Calculated properties

At the PBE+D3(BJ) level, tetragonal Ti2CO2 [I-4m2, no. 119] ((110) plane strained biaxially by +1.2%) shows a strain energy per atom of 0.836 meV atom⁻¹ and an average in-plane normal stress (+ tensile, − compressive) of 1.055 GPa.
According to GFN1-xTB (tight binding), orthorhombic In7NP3As3 [Imm2, no. 44] ((001) plane strained biaxially by +0.75%) has a strain energy per atom of 0.594 meV atom⁻¹ and an average in-plane normal stress (+ tensile, − compressive) of 0.500 GPa.
According to Stillinger-Weber (force field), monoclinic CdZn3Se3Te [Cm, no. 8] (-2.4% axial strain in the [010] direction) has a strain energy per atom of 4.251 meV atom⁻¹ and a uniaxial stress (+ tensile, − compressive) of -2.210 GPa.
At the PET-MAD-S 1.6+D3(BJ) (machine-learned potential) level, a freestanding sheet of ScSbSeTe2 (uniaxial strain of +1% parallel to the shortest primitive vector) shows a strain energy per atom of 0.543 meV atom⁻¹ and an in-plane uniaxial stress (+ tensile, − compressive) of 0.608 N/m.
At the PET-OMat-S+D3(BJ) (machine-learned potential) level, hexagonal ordered Ge1.5Si1.5N4 [P-6, no. 174] ((0001) plane strained biaxially by +1.5%) shows a strain energy per atom of 7.099 meV atom⁻¹ and an average in-plane normal stress (+ tensile, − compressive) of 6.607 GPa.
At the DFT-PBEsol level, rhombohedral ordered Sc0.8Al0.2N [R-3m, no. 166] ((0001) plane strained biaxially by +1.2%) shows a strain energy per atom of 4.678 meV atom⁻¹ and an average in-plane normal stress (+ tensile, − compressive) of 5.929 GPa.
At the DFT-PBE level, RuGe [Pm-3m] (+1.2% uniaxial strain along [001]) shows a strain energy per atom of 2.045 meV atom⁻¹ and a uniaxial stress (+ tensile, − compressive) of 3.778 GPa.
At the PET-OMat-S (machine-learned potential) level, orthorhombic Au4In3Sn [Pmm2, no. 25] ((010) plane strained biaxially by +3%) shows a strain energy per atom of 4.158 meV atom⁻¹ and an average in-plane normal stress (+ tensile, − compressive) of 0.906 GPa.
According to MACE-MPA-0 (machine-learned potential), trigonal ordered Sn0.5Si0.5C [P3m1, no. 156] ((0001) plane strained biaxially by -2.25%) has a strain energy per atom of 14.08 meV atom⁻¹ and an average in-plane normal stress (+ tensile, − compressive) of -7.470 GPa.
According to PET-MAD-S 1.6 (machine-learned potential), tetragonal Ba4PbTi5O15 [P4/mmm, no. 123] ((001) plane strained biaxially by +2.25%, remaining dimensions unchanged) has a strain energy per atom of 15.12 meV atom⁻¹ and an average in-plane normal stress (+ tensile, − compressive) of 8.061 GPa.
At the PET-MAD-S 1.6 (machine-learned potential) level, tetragonal silver zinc tin sulfide (Ag2ZnSnS4) [I-42m, no. 121] ((110) plane strained biaxially by -0.75%) shows a strain energy per atom of 0.760 meV atom⁻¹ and an average in-plane normal stress (+ tensile, − compressive) of -0.720 GPa.
At the PET-MAD-S 1.6 (machine-learned potential) level, tetragonal La2PdCuSb4 [P-4m2, no. 115] ((001) plane strained biaxially by -1.5%) shows a strain energy per atom of 3.392 meV atom⁻¹ and an average in-plane normal stress (+ tensile, − compressive) of -1.429 GPa.
At the SevenNet-0 (machine-learned potential) level, a freestanding sheet of ordered WSe1.5S0.5 (+1% in-plane biaxial strain) shows a strain energy per atom of 2.651 meV atom⁻¹ and an average in-plane stress (tensile positive) of 1.334 N/m.
According to SevenNet-l3i5 (machine-learned potential), tetragonal Fe5Co2Pt2Ni [P4/mmm, no. 123] (-2% axial strain in the [110] direction) (remark: doubtful: it relaxed to a cell whose proportions differ from the given one's by over 8%) has a strain energy per atom of 0.921 meV atom⁻¹ and a uniaxial stress (+ tensile, − compressive) of -1.226 GPa.
At the DFT (LDA) level, beta-tin selenide ((010) plane strained biaxially by +2%, remaining dimensions unchanged) shows a strain energy per atom of 9.165 meV atom⁻¹ and an average in-plane normal stress (+ tensile, − compressive) of 2.756 GPa.
According to PET-MAD-S 1.6 (machine-learned potential), monoclinic In4GaAlP6 [Cm, no. 8] (-1.5% axial strain in the [100] direction) has a strain energy per atom of 1.149 meV atom⁻¹ and a uniaxial stress (+ tensile, − compressive) of -1.012 GPa.
At the SevenNet-l3i5 (machine-learned potential) level, WP [P-6m2] (-1% uniaxial strain along [11-20]) shows a strain energy per atom of 0.673 meV atom⁻¹ and a uniaxial stress (+ tensile, − compressive) of -1.482 GPa.
At the DFT-PBEsol level, orthorhombic Tl3NbS2Se2 [Fmm2, no. 42] ((001) plane strained biaxially by -3.6%, remaining dimensions unchanged) (remark: doubtful) shows a strain energy per atom of 17.06 meV atom⁻¹.
According to DFT-PBEsol, monoclinic Rb2GeSe3 [C2/m, no. 12] ((001) plane strained biaxially by +3%) has a strain energy per atom of 4.508 meV atom⁻¹ and an average in-plane normal stress (+ tensile, − compressive) of 0.688 GPa.
At the PET-OMAD-S (machine-learned potential) level, SiGeO4 [Cmmm] (-1.5% uniaxial strain along [001]) shows a strain energy per atom of 3.012 meV atom⁻¹ and a uniaxial stress (+ tensile, − compressive) of -7.580 GPa.
At the rev-vdW-DF2 level, hexagonal boron phosphide (BP) [P63/mmc, no. 194] (-0.5% axial strain in the [1-100] direction) shows a strain energy per atom of 0.486 meV atom⁻¹ and a uniaxial stress (+ tensile, − compressive) of -1.910 GPa.
At the DFT-r2SCAN level, monoclinic Sc4Ir7Co [C2/m, no. 12] (+0.8% axial strain in the [001] direction) (remark: doubtful: it includes the strain energy of another functional's geometry) shows a strain energy per atom of -0.366 meV atom⁻¹.
According to DFT-PBE, rhombohedral gallium oxide (Ga2O3) [R-3, no. 148] (-2.4% axial strain in the [0001] direction) (remark: doubtful: it includes the strain energy of another functional's geometry) has a strain energy per atom of 9.583 meV atom⁻¹.
At the DFT-PBE level, a freestanding sheet of Ge2PBr (uniaxial strain of -1.2% parallel to the shortest primitive vector) shows a strain energy per atom of 0.950 meV atom⁻¹ and an in-plane uniaxial stress (+ tensile, − compressive) of -1.159 N/m.